DFT results

Formula, Space group, System, Method, Calculated bandgap energy [eV]
sulvanite-type Cu₃TaTe₄, -, -, DFT-PBE, 1.15
Hf₃ZrO₈, "P1, triclinic", "+1.5% biaxial strain in (001), no Poisson relaxation", PBE0@PBE, 6.74
CaSiO₃, "Pm-3m, cubic", same cell size and shape as PbSiO₃, GW (G₀W₀@LDA), 3.81
HfSTe, -, "sheet, +1.2% in-plane biaxial strain", LDA+SOC, 0.00